When Al3 Ga2 La3 O14 Sn1 in P321 is calculated with DFT (r2SCAN), the harmonic average of the effective mass of holes over crystal directions is 3.086 mₑ and the excess enthalpy over a mechanical mixture of P321 La3Ga5SnO14 and P321 La3Al5SnO14 is 7.455 meV/atom.
When N1 P7 Si8 in Cm is calculated with MS-B86bl, the harmonic average of the effective mass of holes over crystal directions is 0.433 mₑ and the median energy of optical excitations is 4.267 eV.
When ordered SnS0.4Se1.6 in C2/m is calculated with rev-vdW-DF2, the harmonic average of the effective mass of holes over crystal directions is 0.617 mₑ.
We ran DFT (r2SCAN) on Cs3Ag3P2 in R-3m and found that its harmonic average of the effective mass of holes over crystal directions is 1.073 mₑ, its arithmetic mean of the Voigt and Reuss shear moduli is 8.12 GPa, its Young's modulus E in the Hill approximation is 21.78 GPa, its c11 is 34.41 GPa, its c12 is 12.06 GPa and its c13 is 18.51 GPa.
We ran LMBJ on Ag1 P1 S4 Zn1 in I-4 (remark: doubtful) and found that its harmonic average of the effective mass of holes over crystal directions is 1.068 mₑ.
When Al1 Au1 Br3 Cl1 in P1 is calculated with rVV10, the harmonic average of the effective mass of holes over crystal directions is 0.899 mₑ, the arithmetic mean of the Voigt and Reuss shear moduli is 4.88 GPa, the Young's modulus E in the Hill approximation is 12.87 GPa and the ν_VRH is 0.320.
We ran DFT-PBEsol on Au1 Cs5 O2 Te1 in P4/mmm (remark: doubtful) and found that its harmonic average of the effective mass of holes over crystal directions is 1.666 mₑ.
When O5 Pb1 Ti2 in Pmmn is calculated with DFT-PBEsol, the harmonic average of the effective mass of holes over crystal directions is 1.620 mₑ, the arithmetic mean of the Voigt and Reuss shear moduli is 35.46 GPa, the Young's modulus E in the Hill approximation is 87.20 GPa, the ν_VRH is 0.230 and the polycrystalline longitudinal elastic wave velocity vl is 4.176 km/s.
When Au1 Br1 Ca2 O2 in R-3m is calculated with r2SCAN+D4 (remark: doubtful), the harmonic average of the effective mass of holes over crystal directions is 7.265 mₑ.
We ran AM05 on ordered Sn0.25Ge0.5Si0.25S2 in P-4 (remark: doubtful) and found that its harmonic average of the effective mass of holes over crystal directions is 0.640 mₑ.
We ran DFT (LDA) on O6 Sb2 U1 in C2/m and found that its harmonic average of the effective mass of holes over crystal directions is 0.954 mₑ.
We ran hybrid DFT (HSE06) on Cl2 O1 Pd2 in I4_1/amd and found that its harmonic average of the effective mass of holes over crystal directions is 1.583 mₑ.